wurtzite gallium nitride, Li<sub>Ga</sub> defect
functional: DD-RSH-CAM
ZPL energy for electron capture by the -1 charge state: 1.94 eV
d<sub>FC</sub> (electron capture, initial charge state -1): 0.76 eV
mean energy of the phonons coupled to electron capture by a center of charge -1: 56 meV
lower-bound estimate of the Huang–Rhys parameter S for electron trapping in charge state -1: 13.6
configuration-coordinate crossing-point barrier for electron capture by the -1 charge state: 0.45 eV
peak photon energy emitted if electron capture by the -1 charge state is radiative: 1.17 eV

aluminum tantalate in No. 12, Ti<sub>Ta</sub> defect
functional: r²SCAN with HSE06 band edges
number of unpaired electrons in the +2 charge state: 1
number of unpaired electrons in the +1 charge state: 0.00
number of unpaired electrons in the 0 charge state: 1
number of unpaired electrons in the -1 charge state: 0.00